Computed values

Cd$_{3}$HgS$_{4}$ (space group #215) by HSE06 hybrid DFT (remark: doubtful: it includes the strain energy of another functional's geometry) -> ΔE$_{mix}$ vs. F$\bar{4}$3m CdS and F$\bar{4}$3m HgS 0.435 meV/atom
CdHgS$_{2}$ (space group #115) by RPA@r2SCAN -> ΔE$_{mix}$ vs. F$\bar{4}$3m CdS and F$\bar{4}$3m HgS -1.305 meV/atom